* dimerized Si(100)-(2×1) slab with one Si–NH2 and one Si–H bond per dimer (all Si–NH2 on the same side of the row), band of the symmetric C-H stretch of CH3 bonded to Si (3 modes per cell) at the reacting site after the step N-H* + SiMe3(NMe2) → N-SiMe3* + HNMe2, simulation cell of 1.2 nm²: rev-vdW-DF2 (remark: the product may have lower forms) mean length of the stretching bonds 1.103 Å
* a-SiO2 surface at a coverage of 4.1 OH/nm², band of the symmetric C-H stretch of CH3 bonded to N (3 modes per cell) at the reacting site before the step O-H* + O-Hf(NEtMe)3* → (O)2Hf(NEtMe)2* + HNEtMe (earlier: Hf(NEtMe)4 binds at O-H and loses NEtMe as HNEtMe), simulation cell of 1.5 nm²: GGA-PBEsol (remark: one small patch, and a learned potential made the glass) mean length of the stretching bonds 1.111 Å